Simulation summary

Within DFT (PBEsol), the band of the N-H stretch of hydrogen-bonded NH bonded to two Si (the higher in wavenumber of 2 such; one mode per cell) at the reacting site after the step N-H* + SiMe3Cl → N-SiMe2Cl* + CH4 on β-Si3N4(0001) functionalized with NH2 at 6.0/nm² and NH at 6.0/nm² (1.5 nm² cell) (remark: the product may have lower forms) is found to have an avg. bond length (stretching bonds) of 1.044 Å.

The band of the Al-O stretch of OH bonded to two Al and Hf (mixed with the motion of the slab's own bonds; skeletal bend at Al bonded to six O; one mode per cell) at the reacting site before the step O-HfCl3* + H2O → O-HfCl2(OH)* + HCl (earlier: HfCl4 binds at O-H and loses Cl as HCl) on hydroxyl-terminated α-Al2O3(0001) (15.3 μ-OH/nm²) (1.4 nm² cell) was studied in DFT (PBEsol), where its avg. bond length (stretching bonds) equals 1.867 Å.

The band of the Hf-O stretch of OH bonded to Hf (one mode per cell) at the reacting site before the step O-H* + Hf(OMe)4 → O-Hf(OMe)3* + MeOH on hydroxylated monoclinic HfO2(-111) slab carrying 2.3 bridging and 2.3 terminal OH groups per square nanometer (1.3 nm² cell) was studied in r²SCAN+rVV10, where its avg. bond length (stretching bonds) equals 2.037 Å and its Cartesian spring constant between the bonded atoms along the internuclear axis equals 12.6 eV/Å².

Within DFT (PBEsol), the band of the O-H stretch of hydrogen-bonded OH bonded to Ga (one mode per cell) on GaN(0001) slab with its topmost Ga atoms present as 75% Ga–OH and 25% Ga–H2O (1.0 nm² cell) (remark: the slab has an unscreened polarization field) is found to have an avg. bond length (stretching bonds) of 0.986 Å.

The band of the symmetric Hf-C stretch of CH bonded to two C and Hf (mixed with the skeletal bend at N bonded to two C and Hf; skeletal bend at HfH bonded to five C, N and O; 2 modes per cell) at the reacting site after the step O-Hf(C5H5)(NMe2)2* → O-HfH(C5H5)(NMe2)* + MeN=CH2 (earlier: HfCp(NMe2)3 binds at O-H and loses NMe2 as HNMe2) on α-cristobalite SiO2(101) slab bearing 4.9 single silanols (≡Si-OH) per square nanometer of surface (1.6 nm² cell) was studied in rev-vdW-DF2 (remark: the product may have lower forms), where its avg. bond length (stretching bonds) equals 2.473 Å.

Within rev-vdW-DF2, the band of the symmetric Hf-Cl stretch of Cl bonded to Hf (one mode per cell) at the reacting site after the step C-H* + HfCl4 → C-HfCl3* + HCl on hydrogen-terminated diamond (111) surface with one H on each surface C (0.9 nm² cell) (remark: the product may have lower forms) is found to have an avg. bond length (stretching bonds) of 2.330 Å.

Within rev-vdW-DF2, the band of the Mo-N stretch of NH bonded to Al and Mo (mixed with the Al-N stretch of NH bonded to Al and Mo; bend of NH bonded to Al and Mo; one mode per cell) at the reacting site after the step N-H* + MoO2Cl2 → N-MoO2Cl* + HCl on AlN(10-10) slab with a single H adsorbed on every top-layer N and a single NH2 on every top-layer Al (0.9 nm² cell) (remark: the product may have lower forms) is found to have an avg. bond length (stretching bonds) of 1.942 Å.

The band of the Si-Si stretch of SiH3 bonded to Si (mixed with the motion of the slab's own bonds; one mode per cell) at the reacting site after the step Si2H6(g) → Si2H5* + H* (at the two atoms of one dimer (bare Si and bare Si)) on Si(001)-(2×1) surface terminated with hydrogen except at the reaction site (2.4 nm² cell) was studied in r²SCAN+rVV10 (remark: the product may have lower forms), where its avg. bond length (stretching bonds) equals 2.338 Å, its Cartesian spring constant between the bonded atoms along the internuclear axis equals 9.6 eV/Å² and its proportion of the band due to the named motion equals 46 %.

The band of the Ge-H stretch of GeH bonded to Ge and two Si (one mode per cell) at the reacting site before the step Si-H* + MoO2Cl2 → Si-MoO2Cl* + HCl on H-terminated Si0.5Ge0.5(100)-(2×1) (one H per dimer atom) (1.2 nm² cell) was studied in r²SCAN+rVV10 (remark: one random arrangement of the alloy), where its avg. bond length (stretching bonds) equals 1.540 Å and its Cartesian spring constant between the bonded atoms along the internuclear axis equals 15.0 eV/Å².

Within DFT (PBEsol), the band of the Si-Si stretch of SiH3 bonded to Si (mixed with the Ge-Si stretch of SiH2 bonded to Ge and Si; one mode per cell) at the reacting site after the step Si2H6(g) → Si2H5* + H* (at two bonded surface atoms (bare Ge and bare Ge)) on otherwise H-covered Ge(110) (1.4 nm² cell) (remark: the product may have lower forms) is found to have an avg. bond length (stretching bonds) of 2.341 Å.

Within rev-vdW-DF2, the band of the Ru-C stretch of CH2 bonded to C and three Ru (mixed with the skeletal bend at Ru bonded to C and 9 Ru; one mode per cell) at the reacting site before the step Et* + H* → C2H6 (earlier: C2H6 dissociates at a bond to H) on clean Ru(0001) (1.0 nm² cell) is found to have an avg. bond length (stretching bonds) of 2.195 Å.

The band of the antisymmetric C-H stretch of CH3 bonded to Si (6 modes per cell) at the reacting site after the step O-H* + SiMe3(NMe2) → O-SiMe3* + HNMe2 on hydroxylated monoclinic ZrO2(-111), with 4.5 bridging OH per nm² (1.3 nm² cell) was studied in r²SCAN+rVV10 (remark: the product may have lower forms), where its avg. bond length (stretching bonds) equals 1.095 Å and its Cartesian spring constant between the bonded atoms along the internuclear axis equals 29.9 eV/Å².